With fully quasi-harmonic phonons in HSE06 (with r2SCAN's k-mesh correction), we obtain for Sr3Ga4O9 (space group P-1) an average linear thermal expansion coefficient at room temperature (HSE06, full QHA) of 7.3 ×10⁻⁶ K⁻¹.

Calculations on Ba3(BO3)As (space group P63/mmc) with fully quasi-harmonic phonons in HSE06 (with r2SCAN's k-mesh correction) yield an average linear thermal expansion coefficient at room temperature (HSE06, full QHA) of 15.7 ×10⁻⁶ K⁻¹.

With fully quasi-harmonic phonons in HSE06 (with r2SCAN's k-mesh correction), we obtain for MgZrO3 (space group R3c) an average linear thermal expansion coefficient at room temperature (HSE06, full QHA) of 8.2 ×10⁻⁶ K⁻¹.

Calculations on chalcopyrite MgGeAs2 with fully quasi-harmonic phonons in HSE06 (with r2SCAN's k-mesh correction) yield an average linear thermal expansion coefficient at room temperature (HSE06, full QHA) of 5.2 ×10⁻⁶ K⁻¹.